Calculated properties

transition-state theory on rev-vdW-DF2//r²SCAN+rVV10 run on amorphous SiO2 film surface with an areal OH density of 4.1/nm², MoOCl4 adsorbed on a full inhibitor layer of bis(dimethylamino)dimethylsilane (bound by SiMe2(NMe2)2 + H* → SiC4H12N* + C2H7N; 2.1 per nm²), cell footprint 1.45 nm², gas pressure set to 10 Pa (remark: not checked against measurements; one patch of a glass that a learned potential made; the adsorbed precursor is ionized, so this holds only at about one per cell; the slab has a lower form; with estimated vibrations) finished: log10 of the equilibrium site occupancy (fraction of sites) by the intact molecule at 400 °C, neglecting reactions = -7.5